With r²SCAN+rVV10//rev-vdW-DF2, we obtain for COH on Co/Si-terminated CoSi(100) (remark: the same calculation in rev-vdW-DF2 missed its lab check; the slab's lower magnetic state isn't used) an energy of formation from CH4(g), H2O(g) and H2(g) of 2.32 eV.
With scalar-relativistic MP2, we obtain for a single gas-phase pair of neutral Mg and Se atoms (lowest-energy electronic solution found, vs. two non-interacting atoms) (remark: not checked against measurements) an interatomic potential energy U(r) at r = 1.1 Å of 45.22 eV, an interatomic potential energy U(r) at r = 1.2 Å of 30.78 eV, an interatomic potential energy U(r) at r = 1.3 Å of 20.84 eV, an interatomic potential energy U(r) at r = 1.4 Å of 13.71 eV, an interatomic potential energy U(r) at r = 1.5 Å of 8.531 eV and an interatomic potential energy U(r) at r = 1.6 Å of 4.805 eV.
Calculations on the bcc Mo(110) / AlAu2-terminated P21/m AuAl(101) junction (listed from the bottom up, matched at 13:3 surface cells, strained by up to 1.7%, each crystal's close-packed rows turned from the last one's by 6°) with r2SCAN (remark: an idealized interface; a lower structure may exist) yield a Mo–AuAl interlayer spacing (Mo bottom, AuAl top) of 2.36 angstrom, a shortest interfacial Mo–Al bond length, lower Mo to upper AuAl of 2.71 angstrom and a shortest interfacial Mo–Au bond length, lower Mo to upper AuAl of 2.69 angstrom.
With HSE06 on r²SCAN geometries, we obtain for a Ga atom (bonded to 5 O; 3.81 Å from the defect) at interstitial H (charge -1; as H on metal; nearest metals Ga at 1.6 Å, Zn at 2.1 Å, Ga at 2.7 Å, Ga at 3.1 Å and Ga at 3.2 Å) in amorphous In-Ga-Zn oxide (In:Ga:Zn = 1:2:1) (remark: such values missed their lab check; a learned potential made the glass; usually not the lowest form at this charge; includes a lasting rearrangement of the glass) a ⁷¹Ga NMR quadrupolar coupling parameter C_Q of -9.3 MHz.
Calculations on Cu4CsS3 [P4/mmm] (r2SCAN-relaxed structure) with PBEsol + Boltzmann transport with a constant mean free path (remark: the same calculation in r2SCAN missed its lab check; so anisotropic that a polycrystal's value can lie far from the mean) yield an effective carrier density derived from the magnitude of the averaged Hall coefficient at 295 K of 0.978 ×10²² cm⁻³ and a ratio of Hall mobility to mean free path (in nm) at 295 K of 2.13 cm² V⁻¹ s⁻¹.
Calculations on an O atom (bonded to 1 In, 2 Ga and 1 Zn at 1.89 to 2.26 Å) in low-density a-InGaZnO4 (ρ = 4.75 g/cm³) (defect-free, melt-quenched sample 1) with r²SCAN with semicore states (remark: such values missed their lab check; a learned potential made the glass) yield a ¹⁷O quadrupole coupling C_Q (eQV_zz/h) of -1.82 MHz.
With PBEsol, we obtain for the band of the C-C stretch of CH bonded to two C and Ru (mixed with the bend of CH bonded to two C and Ru; the 3rd highest in wavenumber of 4 such; one mode per cell) at the reacting site after the step aniline → NHPh* + H* (aniline dissociates at a bond to H) on bare Ru(0001) (1.0 nm² cell) (remark: not checked against measurements; the product may have lower forms) an IR band intensity per simulation cell (electric field along the surface normal) of 0.1 km/mol.
Calculations on Ga on N's site in wurtzite GaN [P63mc] (charge +3, spin 1/2, about Cs symmetry, nucleus: Ga with 2 N at 2.13 Å and 3 Ga at 2.38 to 2.39 Å, part of the defect and with the most spin) with r²SCAN on HSE06 geometries (remark: this charge is never the stable one) yield a net spin within the atom's Voronoi cell of 0.315 electrons.
Calculations on LuNi2Si2 [I4/mmm] (r2SCAN structure) with PBEsol yield a mean Fermi velocity vF of 5.17 ×10⁵ m/s.
Calculations on the gas-phase dissociative electron attachment e⁻ + Me2SO → CH3SO + CH3⁻ (parent molecule: dimethyl sulfoxide) with B2GP-PLYP-D3(BJ)//ωB97X-D3(BJ) (remark: not checked against measurements) yield an Eth (thermochemical, 0 K) of 2.20 eV.
Calculations on a surface O atom (bonded to 2 Hf, and to Cl of the adsorbate; 0.1 Å above the adsorbate-free surface's top heavy atom) beside reacted Cl2 (split into Cl (on O) and Cl (on Hf)) on clean monoclinic HfO2(-111) surface (at a coverage of 0.76/nm²) with r²SCAN ΔSCF on r²SCAN+rVV10 geometries (remark: its lab check passed, but had no case like this; other products may be lower; less sure, as electrons probably drifted into a level that the hole pulls down) yield an EB(O 1s) (adsorbate-free surface E_vac = 0, calibrated to one experimental line) of 537.62 eV, an oxygen 1s core-electron binding energy shift (ΔCEBE) from the same level in the substrate of 2.14 eV and a final-state (screening) contribution to the O 1s binding energy shift from the substrate line of 0.51 eV.
With PBE0-D3(BJ), we obtain for the gas-phase reaction AlMe2I → AlMeI + Me an Al-C bond distance to the departing ligand in the reactant complex of 1.942 angstrom, a total WMBO to the leaving ligand of 0.84, an inverse compliance constant of the breaking bond of 236 N/m, a sum of Bader atomic charges over the leaving ligand in the reactant of -0.73 e and a De to unrelaxed fragments of 376 kJ/mol.
Calculations on gaseous InMe(tBu)⁻ (singlet, anion of: (tert-butyl)(methyl)indium) with ωB97X-D3(BJ) yield a ZPE of 4.158 eV.
With PBEsol ΔSCF on r²SCAN+rVV10 geometries, we obtain for a C atom (in a molecule with no bond to the surface; bonded to N and 3 C; one of 2 alike) of intact adsorbed SiH2(NHtBu)2 on non-crystalline SiO2 carrying 4.1 OH per nm² of surface (at a coverage of 0.69/nm²) (remark: not checked against measurements; one small patch, and a learned potential made the glass; the surface is metastable, as it has a lower form) a core-level C 1s binding-energy shift (relative to C bonded to N and 3 C in gaseous SiH2(NHtBu)2) of -0.38 eV.
With r²SCAN on r²SCAN+rVV10 geometries, we obtain for an F atom (bonded to H, and to Mo of the surface; donating an H bond to O) of intact adsorbed HF on Mo(110)-(2×1)-O (θ = 1/2, 3-fold hollow sites) (at a coverage of 0.89/nm²) (remark: at best metastable, as a reacted form is lower) a net Bader charge of the fluorine atom in the ground state of -0.80 e, a Bader charge of F with the core hole (hole charge included) of -0.07 e and a ΔN_Bader of the adsorbate (core-hole state minus ground state, overestimates charge transfer) of 0.26.
Calculations on an adatom of Ni on free-standing monolayer GaS with HSE06 (remark: the defect holds the carrier little better than the perfect sheet does; such values missed their lab check) yield a transition level ε(+2/+1) measured from the VBM of -0.75 eV, a transition level ε(+2/+1) measured down from the CBM of 3.99 eV and a CTL (+2/+1) w.r.t. vacuum of -7.52 eV.
With G0W0 from r²SCAN + r²SCAN+rVV10 relaxation energies, we obtain for an interstitial ruthenium atom (Ru_i) in arsenic triselenide (As2Se3) [C2/m] (remark: a lower state may be missing; less sure for a partly filled d or f shell; not converged with the cell's size; not checked against measurements) a transition level ε(+2/0) measured from the VBM of 0.52 eV.
With HSE06 on r²SCAN+rVV10 geometries, we obtain for the 180° domain wall on (11-20) in wurtzite Al0.917Mg0.042Zr0.042N (the armchair inversion boundary, one random arrangement of 240 sites) (remark: not checked against measurements) a DW energy of 259 mJ/m² and a mean areal energy barrier for flat-wall motion over one step of 283 mJ/m².
Calculations on the reaction HfI* → Hf* + I* on Si-terminated HfSi(210) (axes b < c < a) with rev-vdW-DF2 (remark: this method missed its lab check; the top lies below the separated reactants or products) yield an activation barrier relative to the adsorbed reactant of 0.85 eV.
Calculations on the recoil ejection of F from the surface of pristine W(110) after an uptake of 10.6 F atoms nm⁻² (outermost surface F, 2-fold coordinated to W, kicked straight out along the normal, lateral cell area 0.85 nm², 0 K) with r2SCAN (remark: this method missed its lab check on differences between elements' cohesive energies) yield a vertical dissociation energy for removing a neutral fluorine atom at fixed geometry of 5.30 eV.
Calculations on the gas-phase reaction Ti(iPr)Cl3 → TiHCl3 + propene with PBE0-D3(BJ) yield a size of the imaginary frequency along the reaction coordinate at the transition state of 216 cm^-1, an interatomic distance between carbon and hydrogen in the transition state, for the bond that breaks of 1.804 angstrom, an interatomic distance between titanium and carbon in the transition state, for the bond that breaks of 2.528 angstrom and a r‡(Ti···H), forming of 1.668 angstrom.
With RPBE//r²SCAN+rVV10, we obtain for the reaction 1/2 H2(g) → H(surface) on Si(111)(2×2) + 3.9 H/nm², adsorbed on the bare adatom–rest-atom surface (1.53 nm^2 surface supercell) (remark: r2SCAN+rVV10 missed its lab check on metals) a coverage-averaged reaction energy, 0 → this coverage of -0.73 eV and an average ΔE of reaction over the coverage range from 2.6 per nm² to the present coverage of -0.47 eV.
Calculations on molybdenum tribromide (MoBr3) [P63/mcm] with r²SCAN+rVV10//rev-vdW-DF2 (remark: not checked against measurements; has imaginary modes; open d shells are described poorly without a U) yield an enthalpy of formation at 298 K from solid Mo and Br2 gas at 1 bar (harmonic approximation) of -0.991 eV per atom.
With detailed balance with unit sticking on rev-vdW-DF2, we obtain for NiSi(111) slab, Ni/Si-terminated, with adsorbed atomic Cl (remark: this method missed its lab check on binding energies) a log10(k_des/s⁻¹) at 200 °C of -26.2, a log10(k_des/s⁻¹) at 300 °C of -19.2 and a log10(k_des/s⁻¹) at 400 °C of -14.3.